First-principles data

Pb₂BaO₃ (P3̄) by r²SCAN → absolute CBM offset between spin channels 0.00 eV, vertical energy gap from the conduction band edge to the next band up 0.51 eV, minimum energy spacing between the highest and second-highest valence bands near the band edge 0.77 eV, lowest hole effective mass in any crystal direction 1.41 mₑ, hole effective mass in the heaviest direction 3.41 mₑ, splitting between the spin-up and spin-down valence band maxima 0.00 eV